DFT results

Within r2SCAN, an In atom (bonded to 5 O; 3.66 Å from the defect) at interstitial H (charge +1; as a hydroxyl; nearest metals Ga at 2.5 Å, Zn at 2.5 Å, Zn at 2.5 Å, Zn at 2.6 Å and Ga at 3.0 Å) in amorphous InGaZnO₄ (remark: not checked against measurements; a learned potential made the glass; without the cell's charged background, about 0.2 eV higher per unit of positive charge; with the core hole its sign may differ) is found to have an initial-state In 1s core-level binding energy shift relative to the In average in the defect-free film of -0.36 eV and an initial-state indium 1s core-electron binding energy minus that of the same atom without the defect of 0.06 eV.
Within r2SCAN, an In atom (bonded to 6 O; 3.92 Å from the defect) at an O vacancy holding one H (charge +1; as H on metal; the missing O was bonded to 1 In and 2 Ga; nearest metals Ga at 1.8 Å, Ga at 2.2 Å, In at 2.3 Å, In at 3.2 Å and Ga at 3.2 Å) in amorphous oxide of In and Ga in the atomic ratio 3:1 (remark: not checked against measurements; a learned potential made the glass; without the cell's charged background, about 0.2 eV higher per unit of positive charge; with the core hole its sign may differ) is found to have an initial-state In 1s core-level binding energy shift relative to the In average in the defect-free film of 0.04 eV and an initial-state indium 1s core-electron binding energy minus that of the same atom without the defect of 0.06 eV.